{"compound": "Co1 Cu4 Ni1(0 1 0) slab", "space_group": "Cm", "system": "7.4 Å thick film", "method": "r2SCAN", "remark": "doubtful", "surface energy γ [J m-2]": 1.95}
{"compound": "Al3 Cu2 Ta3(112̄0) slab", "space_group": "P3m1", "system": "10.9 Å thick film", "method": "HSE06", "remark": "doubtful: it includes the strain energy of another functional's geometry", "surface energy γ [J m-2]": 1.79}
{"compound": "In1 S1 Sc2(112̄0) slab", "space_group": "R3̄m", "system": "5.3 Å thick film", "method": "MACE-MPA-0 (machine-learned potential)", "surface energy γ [J m-2]": 0.98}
{"compound": "C2 S1 Se1 Ti4(112̄0) slab", "space_group": "P6̄m2", "system": "6.4 Å thick film", "method": "LDA", "remark": "doubtful: it includes the strain energy of another functional's geometry", "surface energy γ [J m-2]": 2.54}
{"compound": "Nb6 Pt1 W1(1 0 0) slab", "space_group": "I4/mmm", "system": "4.6 Å thick film", "method": "HSE06", "remark": "doubtful: it includes the strain energy of another functional's geometry", "surface energy γ [J m-2]": 2.48}
{"compound": "Ag1 Te6 Ti3(112̄0) slab", "space_group": "R3̄", "system": "6.6 Å thick film", "method": "r2SCAN", "remark": "doubtful: it includes the strain energy of another functional's geometry", "surface energy γ [J m-2]": 0.38}
{"compound": "Ga1 Sn2 Y6(101̄0) slab", "space_group": "P6̄2m", "system": "7.1 Å thick film", "method": "SevenNet-l3i5 (machine-learned potential)", "surface energy γ [J m-2]": 0.76}
{"compound": "Mo3 Nb2 Si10(0 0 1) slab", "space_group": "Fmmm", "system": "11.4 Å thick film", "method": "PBEsol", "surface energy γ [J m-2]": 2.21}
{"compound": "C1 La6 Sb2(1 1 1) slab", "space_group": "Fm3̄m", "system": "5.8 Å thick film", "method": "HSE06", "remark": "doubtful: it includes the strain energy of another functional's geometry", "surface energy γ [J m-2]": 0.64}
{"compound": "Cu1 Pd2 Pt1(0 0 1) slab", "space_group": "Cmcm", "system": "9.6 Å thick film", "method": "r2SCAN+D3(BJ)", "surface energy γ [J m-2]": 2.30}
{"compound": "Se4 V1 Zr1(0 0 1) slab", "space_group": "P2₁", "system": "13.1 Å thick film", "method": "optB88-vdW", "remark": "doubtful: it includes the strain energy of another functional's geometry", "surface energy γ [J m-2]": 1.07}
{"compound": "Fe4 Ni1(101̄1) slab", "space_group": "R3̄m", "system": "6.3 Å thick film", "method": "r2SCAN+rVV10", "surface energy γ [J m-2]": 2.72}
{"compound": "CoGe", "space_group": "Pnma", "system": "(001) surface, 6.0 Å film", "method": "r2SCAN+rVV10", "surface energy γ [J m-2]": 2.26}
{"compound": "Mg2 Rh1 Zr1(1 0 0) slab", "space_group": "I4/mmm", "system": "10.7 Å thick film", "method": "r2SCAN+SOC", "remark": "doubtful: it includes the strain energy of another functional's geometry", "surface energy γ [J m-2]": 1.30}
{"compound": "F6 Tl2 Zr1(101̄0) slab", "space_group": "P3̄m1", "system": "5.3 Å thick film", "method": "r2SCAN", "surface energy γ [J m-2]": 0.17}
{"compound": "Mo2 Nb3 W1(0 1 0) slab", "space_group": "Cm", "system": "4.8 Å thick film", "method": "optB88-vdW", "remark": "doubtful: it includes the strain energy of another functional's geometry", "surface energy γ [J m-2]": 3.15}